Computed values

isolated Cu adatom on Co(0001) with 25% Bi in the top layer by transition-state theory on RPBE (remark: not checked against measurements; the adatom is metastable, as it's lower once it enters or rearranges the surface; the added element's arrangement is assumed) → per-path rate constant for hopping in the lowest-barrier direction at 25 °C 180000 s⁻¹, per-path rate constant for hopping in the lowest-barrier direction at 100 °C 4.6e+06 s⁻¹, per-path rate constant for hopping in the lowest-barrier direction at 250 °C 1.9e+08 s⁻¹, per-path rate constant for hopping in the lowest-barrier direction at 400 °C 1.5e+09 s⁻¹
a single Ru adatom on one layer of pseudomorphic Pd on W(110) by transition-state theory on RPBE with r2SCAN+rVV10's prefactor (remark: not checked against measurements; the added element's arrangement is assumed) → per-path rate constant for hopping in the lowest-barrier direction at 25 °C 1.7e+06 s⁻¹, per-path rate constant for hopping in the lowest-barrier direction at 100 °C 2.9e+07 s⁻¹, per-path rate constant for hopping in the lowest-barrier direction at 250 °C 7.3e+08 s⁻¹, per-path rate constant for hopping in the lowest-barrier direction at 400 °C 4.4e+09 s⁻¹
single Cu adatom on a single pseudomorphic layer of Pd on Ru(0001) by transition-state theory on RPBE with r2SCAN+rVV10's prefactor (remark: not checked against measurements; the added element's arrangement is assumed) → per-path rate constant for hopping in the lowest-barrier direction at 25 °C 8.9e+10 s⁻¹
a single Pt adatom on Ni(111) by transition-state theory on r2SCAN+rVV10 with RPBE's prefactor (remark: this method missed its lab check on barriers) → per-path rate constant for hopping in the lowest-barrier direction at 25 °C 1.7e+10 s⁻¹, per-path rate constant for hopping in the lowest-barrier direction at 100 °C 4.2e+10 s⁻¹
a single Cu adatom on two layers of pseudomorphic Ru on Ir(111) by transition-state theory on r2SCAN+rVV10 (remark: not checked against measurements; the program warned about an electronic state; the added element's arrangement is assumed; only a scale, as the barrier is under 3 kT) → per-path rate constant for hopping in the lowest-barrier direction at 250 °C 1.4e+11 s⁻¹, per-path rate constant for hopping in the lowest-barrier direction at 400 °C 2.5e+11 s⁻¹
isolated Ru adatom on Cu(100) with 25% Mo in the top layer by transition-state theory on r2SCAN+rVV10 with PBEsol's prefactor (remark: not checked against measurements; the added element's arrangement is assumed) → per-path rate constant for hopping in the lowest-barrier direction at 25 °C 5e-08 s⁻¹, per-path rate constant for hopping in the lowest-barrier direction at 100 °C 0.00057 s⁻¹, per-path rate constant for hopping in the lowest-barrier direction at 250 °C 24 s⁻¹, per-path rate constant for hopping in the lowest-barrier direction at 400 °C 9100 s⁻¹
a single Ru adatom on Ta(110) with Au in a quarter of its top layer by transition-state theory on RPBE with r2SCAN+rVV10's prefactor (remark: not checked against measurements; the added element's arrangement is assumed) → per-path rate constant for hopping in the lowest-barrier direction at 25 °C 5.7e-09 s⁻¹, per-path rate constant for hopping in the lowest-barrier direction at 100 °C 8e-05 s⁻¹, per-path rate constant for hopping in the lowest-barrier direction at 250 °C 4.3 s⁻¹, per-path rate constant for hopping in the lowest-barrier direction at 400 °C 1800 s⁻¹
single Co adatom on bare α-quartz SiO2(0001), closed by siloxane bridges by transition-state theory on rev-vdW-DF2 with r2SCAN+rVV10's prefactor (remark: the same calculation in r2SCAN+rVV10 missed its lab check on barriers; the search for paths was incomplete; a saddle lies slightly off the traced path; the saddle is unconfirmed; only a scale, as the barrier is under 3 kT) → per-path rate constant for hopping in the lowest-barrier direction at 25 °C 1.9e+11 s⁻¹, per-path rate constant for hopping in the lowest-barrier direction at 100 °C 3.3e+11 s⁻¹, per-path rate constant for hopping in the lowest-barrier direction at 250 °C 6.3e+11 s⁻¹, per-path rate constant for hopping in the lowest-barrier direction at 400 °C 9e+11 s⁻¹
a single Ag adatom on Al(111) by transition-state theory on r2SCAN+rVV10 (remark: this method missed its lab check on barriers; only a scale, as the barrier is under 3 kT) → per-path rate constant for hopping in the lowest-barrier direction at 25 °C 7.3e+10 s⁻¹, per-path rate constant for hopping in the lowest-barrier direction at 100 °C 1.3e+11 s⁻¹, per-path rate constant for hopping in the lowest-barrier direction at 250 °C 2.6e+11 s⁻¹, per-path rate constant for hopping in the lowest-barrier direction at 400 °C 3.8e+11 s⁻¹
isolated Rh adatom on Rh(111) with 0.25 ML of Ru substituted into the surface layer by transition-state theory on PBEsol (remark: not checked against measurements; the added element's arrangement is assumed) → per-path rate constant for hopping in the lowest-barrier direction at 25 °C 19000 s⁻¹, per-path rate constant for hopping in the lowest-barrier direction at 100 °C 810000 s⁻¹, per-path rate constant for hopping in the lowest-barrier direction at 250 °C 5.8e+07 s⁻¹, per-path rate constant for hopping in the lowest-barrier direction at 400 °C 6.2e+08 s⁻¹
one zirconium atom adsorbed on a graphene sheet by transition-state theory on PBEsol with r2SCAN+rVV10's prefactor (remark: the same calculation in r2SCAN+rVV10 missed its lab check on barriers) → per-path rate constant for hopping in the lowest-barrier direction at 25 °C 79 s⁻¹, per-path rate constant for hopping in the lowest-barrier direction at 100 °C 14000 s⁻¹, per-path rate constant for hopping in the lowest-barrier direction at 250 °C 5e+06 s⁻¹, per-path rate constant for hopping in the lowest-barrier direction at 400 °C 1.3e+08 s⁻¹
a single Hf adatom on Mo(110) by transition-state theory on r2SCAN+rVV10 (remark: this method missed its lab check on barriers) → per-path rate constant for hopping in the lowest-barrier direction at 25 °C 1.1e+06 s⁻¹, per-path rate constant for hopping in the lowest-barrier direction at 100 °C 1.8e+07 s⁻¹, per-path rate constant for hopping in the lowest-barrier direction at 250 °C 4.4e+08 s⁻¹, per-path rate constant for hopping in the lowest-barrier direction at 400 °C 2.5e+09 s⁻¹
single Cu adatom on monolayer MoS2 under 1.5% of biaxial tension by transition-state theory on rev-vdW-DF2 with r2SCAN+rVV10's prefactor (remark: the same calculation in r2SCAN+rVV10 missed its lab check on barriers) → per-path rate constant for hopping in the lowest-barrier direction at 25 °C 4.6e+08 s⁻¹, per-path rate constant for hopping in the lowest-barrier direction at 100 °C 2.9e+09 s⁻¹, per-path rate constant for hopping in the lowest-barrier direction at 250 °C 2.4e+10 s⁻¹, per-path rate constant for hopping in the lowest-barrier direction at 400 °C 7.6e+10 s⁻¹
single Au atom adsorbed on clean TiN(111) with Ti as the outermost layer by transition-state theory on rev-vdW-DF2 (remark: the same calculation in r2SCAN+rVV10 missed its lab check on barriers; the program warned about an electronic state) → per-path rate constant for hopping in the lowest-barrier direction at 25 °C 4.3e+09 s⁻¹, per-path rate constant for hopping in the lowest-barrier direction at 100 °C 1.3e+10 s⁻¹, per-path rate constant for hopping in the lowest-barrier direction at 250 °C 4.5e+10 s⁻¹
lone C ad-atom directly on GaN(10-10), with no layer in between by transition-state theory on r2SCAN+rVV10 (remark: this method missed its lab check on barriers; the adatom is metastable, as it's lower once it enters or rearranges the surface; the prefactor is assumed, and may be tenfold off) → per-path rate constant for hopping in the lowest-barrier direction at 25 °C 3.4e-34 s⁻¹, per-path rate constant for hopping in the lowest-barrier direction at 100 °C 6.7e-25 s⁻¹, per-path rate constant for hopping in the lowest-barrier direction at 250 °C 2.7e-14 s⁻¹, per-path rate constant for hopping in the lowest-barrier direction at 400 °C 2.1e-08 s⁻¹
Al/Au(111) (single adatom) by transition-state theory on RPBE with r2SCAN+rVV10's prefactor (remark: the same calculation in r2SCAN+rVV10 missed its lab check on barriers; only a scale, as the barrier is under 3 kT) → per-path rate constant for hopping in the lowest-barrier direction at 25 °C 4.8e+11 s⁻¹, per-path rate constant for hopping in the lowest-barrier direction at 100 °C 7.3e+11 s⁻¹, per-path rate constant for hopping in the lowest-barrier direction at 250 °C 1.2e+12 s⁻¹, per-path rate constant for hopping in the lowest-barrier direction at 400 °C 1.5e+12 s⁻¹